r²SCAN+rVV10 run on LiTl(IO3)4 in P-1 finished: electron effective mass m_e* at 18° to [1−10] = 0.90 m_0, electron effective mass m_e* at 17° to [11−1] = 1.4 m_0, electron effective mass m_e* at 6° to [111] = 3.3 m_0
r2SCAN run on Hf4C2Se in R-3m, rhombohedral finished: V_zz at the C nucleus = 0.12 ×10²¹ V/m², electric field gradient asymmetry η at the carbon nucleus = 0.00, V_zz at the Se nucleus = 10.7 ×10²¹ V/m², electric field gradient asymmetry η at the selenium nucleus = 0.00
r2SCAN run on Al3In2RhY3 in P-62m, hexagonal finished: unscreened intraband plasma energy = 3.10 eV, smallest principal Drude plasma energy ħω_p = 2.90 eV, lowest plasmon excitation energy = 13.57 eV, total solar absorptance of an opaque surface = 48 %, light transmittance τ_v of a 10 nm layer = 27 %, spectral extent of optical hyperbolicity = 0.00 eV
r²SCAN+rVV10 run on SnBa2Te4 in P21/c, monoclinic finished: electron effective mass in a direction tilted 20 degrees from the perpendicular to the ab plane = 0.51 m_0, electron effective mass along [010] = 0.66 m_0, electron mass 20° off the a-axis = 2.2 m_0